compound	case	functional	remark	result
O elimination from cyclo[CH(O)CH₂CH₂CHCHCH]* on Rh(111) to give chd* + O*	chd: 1,3-cyclohexadiene	harmonic transition-state theory on r2SCAN+rVV10//rev-vdW-DF2	the same calculation in rev-vdW-DF2 missed its lab check on barriers; the slab's lower magnetic state isn't used	log10(k1/s⁻¹), forward step, T = 200 °C 5.6; log10(k1/s⁻¹), forward step, T = 300 °C 7.0; log10(k1/s⁻¹), forward step, T = 400 °C 8.0; log10(k_rev/s⁻¹) at 300 °C, per site at unit coverages 1.8
the reaction HCHO* → CH2* + O* on Si-terminated tetragonal MoSi2(112)	-	harmonic transition-state theory on r2SCAN+rVV10//rev-vdW-DF2	the same calculation in rev-vdW-DF2 missed its lab check on barriers; the surface itself rearranges	log10(k1/s⁻¹), forward step, T = 200 °C 3.4; log10(k1/s⁻¹), forward step, T = 300 °C 5.1; log10(k1/s⁻¹), forward step, T = 400 °C 6.3; log10(k_rev/s⁻¹) at 300 °C, per site at unit coverages -3.0; log10 γ at 300 °C, γ = reaction probability per gas-surface collision 0.0
reaction hfac* → CHC(CF3)O* + CF3CO* on Ir(111)	hfac: hexafluoroacetylacetonate	harmonic transition-state theory on optB88-vdW//rev-vdW-DF2	the same calculation in rev-vdW-DF2 missed its lab check on barriers	log10(k1/s⁻¹), forward step, T = 200 °C 9.4; log10(k1/s⁻¹), forward step, T = 300 °C 10.1; log10(k1/s⁻¹), forward step, T = 400 °C 10.6; log10(k_rev/s⁻¹) at 300 °C, per site at unit coverages 5.7
scission of surface-bound CNH into surface-bound NH and a carbon adatom on Ru(0001)	-	harmonic transition-state theory on optB88-vdW//rev-vdW-DF2	the same calculation in rev-vdW-DF2 missed its lab check on barriers	log10(k1/s⁻¹), forward step, T = 200 °C 2.4; log10(k1/s⁻¹), forward step, T = 300 °C 4.2; log10(k1/s⁻¹), forward step, T = 400 °C 5.5; log10(k_rev/s⁻¹) at 300 °C, per site at unit coverages -3.6